CaZnSiGeN$_{4}$ [#82], +2% (001) biaxial strain, out-of-plane dimension fixed
functional: HSE06+BSE
refractive index at 589 nm with excitons: 2.394

BaAl$_{2}$O$_{4}$ [#182], +2.4% isotropic strain within the (0001) plane
functional: HSE06+BSE
refractive index at 589 nm with excitons: 1.786
experimental value: unstrained BaAl2O4 (P63): refractive index = 1.683 (at 589 nm)

HfSn2GeO8 [Cmmm]
functional: HSE06+BSE
refractive index at 589 nm with excitons: 2.053

ordered Ge$_{1.5}$Si$_{1.5}$N$_{4}$ [#146], +1.5% (0001) biaxial strain, out-of-plane dimension fixed
functional: G0W0+BSE
refractive index at 589 nm with excitons: 2.276

Ba$_{2}$HfO$_{4}$ [#139], at p = 15 GPa
functional: HSE06+BSE
refractive index at 589 nm with excitons: 2.164

ScAlO3 [R-3c]
functional: HSE06+BSE
refractive index at 589 nm with excitons: 2.091

La$_{3}$LuSc$_{2}$O$_{9}$ [#156], -2% isotropic strain within the (0001) plane
functional: HSE06+BSE
refractive index at 589 nm with excitons: 2.185

In2Si2O7 [C2/m], +0.8% uniaxial strain along [001]
functional: HSE06+BSE
refractive index at 589 nm with excitons: 1.893

ordered Al$_{0.625}$Ga$_{0.375}$N [#21], -1.5% uniaxial strain parallel to [100]
functional: HSE06+BSE
refractive index at 589 nm with excitons: 2.370

ScGa$_{2}$YN$_{4}$ [#25]
functional: HSE06+BSE
refractive index at 589 nm with excitons: 2.674

zinc-blende BeS [#216], -1.5% isotropic strain within the (111) plane
functional: HSE06+BSE
refractive index at 589 nm with excitons: 2.519

BeZn$_{3}$Se$_{4}$ [#215]
functional: HSE06+BSE
refractive index at 589 nm with excitons: 2.842

Zn3P2O8 [P-1], -0.75% uniaxial strain along [010]
functional: G0W0+BSE
refractive index at 589 nm with excitons: 1.760

Li$_{2}$SrPH [#63]
functional: G0W0+BSE
refractive index at 589 nm with excitons: 2.729

high-temperature BaSiO$_{3}$
functional: HSE06+BSE
refractive index at 589 nm with excitons: 1.780
experimental value: refractive index = 1.67

Ca2SnO4 [Pbam], +3% biaxial strain in the (010) plane
functional: HSE06+BSE
refractive index at 589 nm with excitons: 2.005

Sc<sub>2</sub>BiLaO<sub>6</sub> [Pmn2<sub>1</sub>]
functional: HSE06+BSE
refractive index at 589 nm with excitons: 2.475

SrHOBr [#186], fixed SrHOCl cell
functional: HSE06+BSE
refractive index at 589 nm with excitons: 1.888

GaBN$_{2}$ [#156], +2% isotropic strain within the (0001) plane
functional: G0W0+BSE
refractive index at 589 nm with excitons: 2.388

cubic double perovskite Ba$_{2}$BiTaO$_{6}$, at p = 2.5 GPa
functional: HSE06+BSE
refractive index at 589 nm with excitons: 2.384

BaSrSc$_{4}$O$_{8}$ [#1]
functional: HSE06+BSE
refractive index at 589 nm with excitons: 1.940

ZrO$_{2}$ [#29], +3% shear deformation between [010] and [100]
functional: HSE06+BSE
refractive index at 589 nm with excitons: 2.341
experimental value: unstrained ZrO2 (phase not stated): refractive index = 2.05

okayamalite (Ca$_{2}$B$_{2}$SiO$_{7}$), -2% uniaxial strain parallel to [100]
functional: G0W0+BSE
refractive index at 589 nm with excitons: 1.760

Hf3ZrO8 [Amm2], +1% biaxial strain in the (001) plane
functional: G0W0+BSE
refractive index at 589 nm with excitons: 2.213